Calculated properties

Calculations on L21 TiRu2Si with r2SCAN yield a polycrystalline longitudinal elastic wave velocity v_l of 7.307 km/s, a polycrystalline transverse sound velocity of 4.127 km/s and a Debye temperature from elastic constants of 577.1 K. Calculations on monoclinic WMoGeSi3 (space group Cm, No. 8) with PBEsol yield a polycrystalline longitudinal elastic wave velocity v_l of 7.226 km/s, a polycrystalline transverse sound velocity of 4.567 km/s and a Debye temperature from elastic constants of 625.3 K. With PET-OMat-S+D3(BJ) (machine-learned potential), we obtain for cubic LiZnN (space group F-43m, No. 216) a polycrystalline longitudinal elastic wave velocity v_l of 7.021 km/s, a polycrystalline transverse sound velocity of 4.267 km/s and a Debye temperature from elastic constants of 662.3 K. With PET-OMat-S (machine-learned potential), we obtain for cubic Pd2P (space group Fm-3m, No. 225) a polycrystalline longitudinal elastic wave velocity v_l of 4.623 km/s, a polycrystalline transverse sound velocity of 1.656 km/s and a Debye temperature from elastic constants of 223.8 K. With PBEsol, we obtain for orthorhombic La2ZnCu3 (space group Pmm2, No. 25) a polycrystalline longitudinal elastic wave velocity v_l of 3.624 km/s, a polycrystalline transverse sound velocity of 1.617 km/s and a Debye temperature from elastic constants of 199.0 K. With PET-OMat-S (machine-learned potential), we obtain for cubic HfFe5 (space group F-43m, No. 216) a polycrystalline longitudinal elastic wave velocity v_l of 5.066 km/s, a polycrystalline transverse sound velocity of 2.650 km/s and a Debye temperature from elastic constants of 376.2 K. Calculations on cubic HfZrMoAu (space group F-43m, No. 216) with PET-OMat-S (machine-learned potential) yield a polycrystalline longitudinal elastic wave velocity v_l of 4.268 km/s, a polycrystalline transverse sound velocity of 2.081 km/s and a Debye temperature from elastic constants of 261.0 K. With PBEsol, we obtain for trigonal Y3In2Ag (space group P-3m1, No. 164) a polycrystalline longitudinal elastic wave velocity v_l of 3.863 km/s, a polycrystalline transverse sound velocity of 1.892 km/s and a Debye temperature from elastic constants of 216.6 K. Calculations on orthorhombic CaPdZn (space group Imma, No. 74) with PBEsol yield a polycrystalline longitudinal elastic wave velocity v_l of 4.340 km/s, a polycrystalline transverse sound velocity of 2.134 km/s and a Debye temperature from elastic constants of 270.3 K. Calculations on cubic WPdNi4 (space group F-43m, No. 216) with EAM (force field) yield a polycrystalline longitudinal elastic wave velocity v_l of 5.029 km/s, a polycrystalline transverse sound velocity of 2.527 km/s and a Debye temperature from elastic constants of 363.6 K. Calculations on cubic InN with PBEsol yield a polycrystalline longitudinal elastic wave velocity v_l of 5.459 km/s, a polycrystalline transverse sound velocity of 2.769 km/s and a Debye temperature from elastic constants of 370.4 K. Experimentally, InN (P63mc) has a Debye temperature of 660 K (calorimetric, fit over narrow temperature range, heat capacity Debye fit). With PET-OMAD-S (machine-learned potential), we obtain for cubic HfAuIn (space group F-43m, No. 216) a polycrystalline longitudinal elastic wave velocity v_l of 4.003 km/s, a polycrystalline transverse sound velocity of 2.125 km/s and a Debye temperature from elastic constants of 253.4 K.